First-principles data

## BiZn<sub>2</sub>VO<sub>6</sub> (P-1), fluorine-for-oxygen substitution, Wyckoff 2i, at 0.36 0.19 0.49 in direct coordinates
HSE06 hybrid DFT results
remark: further charges may be stable
(+1/0) donor level above the valence band: 3.10 eV
donor ionization energy (+1/0): 0.95 eV

## Rb<sub>4</sub>Th<sub>2</sub>(P<sub>2</sub>Se<sub>6</sub>)<sub>3</sub> (P-1), phosphorus monovacancy, Wyckoff 2i, at 0.22 0.09 0.85 in direct coordinates
r2SCAN+rVV10 with HSE06 band edges results
remark: further charges may be stable
ZPL position for electron capture by a center of charge 0: 1.20 eV
Franck-Condon shift d<sub>FC</sub> for capture of an electron by a center of charge 0: 0.64 eV
mean energy of the phonons coupled to electron capture by a center of charge 0: 18 meV
lower bound on the Huang–Rhys factor S for electron capture in charge state 0: 35.9
classical barrier for electron capture by multiphonon emission at a center of charge 0: 0.13 eV
PL peak position for radiative electron capture by the 0 charge state: 0.57 eV

## Rb2Mn3O4 (C2/c), (110) surface, ending in Rb over O
r2SCAN+U results
surface formation energy: 0.47 J/m^2

## Ru<sub>2</sub>B<sub>3</sub> (P6<sub>3</sub>/mmc), dilute Al dopant
r2SCAN meta-GGA results
remark: it replaces B
ΔH<sub>soln</sub> (at solute saturation): 2.32 eV
volume difference relative to the pure host: 9.1 Å³ per solute atom

## Sr<sub>0.25</sub>Ca<sub>0.75</sub>WO<sub>4</sub> (I4<sub>1</sub>/a), substitutionally disordered alloy
HSE06 hybrid DFT results
band gap from the valence band maximum to the conduction band edge near k = (0.36, 0.54, 0): 6.05 eV

## (100) ordered Hf<sub>0.8</sub>Ti<sub>0.2</sub>C surface (I4/m), terminated by a half layer of TiC over HfC
r2SCAN meta-GGA results
isotropic surface stress f (tensile positive): 0.8 N/m

## (20-1) Sr<sub>2</sub>Mg(BO<sub>3</sub>)<sub>2</sub> surface (C2/m), terminated by BO over Sr
r2SCAN meta-GGA results
surface formation energy: 1.05 J/m^2

## (10-2) CaZrGeO<sub>5</sub> surface (P-1), terminated by O over O and O, from the bulk band edges
HSE06 hybrid DFT results
ionisation energy: 8.94 eV

## (21-32) SrCa<sub>2</sub>O<sub>3</sub> surface (P-3m1), terminated by SrCa<sub>2</sub>O<sub>3</sub> over SrCa<sub>2</sub>O<sub>3</sub>, from the bulk band edges
r2SCAN meta-GGA results
ionisation energy: 4.20 eV

## TaRhTe<sub>2</sub> (P2<sub>1</sub>/c)
r2SCAN+rVV10 results
heat of formation: -0.45 eV per atom

## Ca<sub>0.125</sub>Sr<sub>0.875</sub>V<sub>4</sub>O<sub>9</sub> (P4/n), substitutionally disordered alloy
r2SCAN+U results
heat of mixing: 0.8 meV per atom
regular solution parameter Ω: 0.107 eV per shared site
net spin magnetic moment per atom: 0.00 μ_B/atom
crystal density: 3.88 g cm⁻³
(V − V<sub>Vegard</sub>)/V<sub>Vegard</sub>: -0.4 %

## SrMo<sub>0.75</sub>Cr<sub>0.25</sub>O<sub>4</sub> (I4<sub>1</sub>/a), substitutionally disordered alloy
r2SCAN meta-GGA results
heat of mixing: 3.3 meV per atom
regular solution parameter Ω: 0.104 eV per shared site
crystal density: 4.53 g cm⁻³
(V − V<sub>Vegard</sub>)/V<sub>Vegard</sub>: 0.2 %